Crystal  Symmetry  Case  Functional  Remark  ⁵³Cr quadrupolar coupling constant CQ [MHz]
ordered Hf0.5Zr0.5O2  Pc  chromium-for-hafnium substitution, polar orthorhombic phase, Hf and Zr in alternate (001) planes, charge +1, spin 1/2, about C1 symmetry, nucleus: Cr with 6 O at 1.61 to 2.13 Å, part of the defect and with the most spin  r2SCAN on HSE06 geometries  not checked against measurements; may be spin-contaminated  -16.1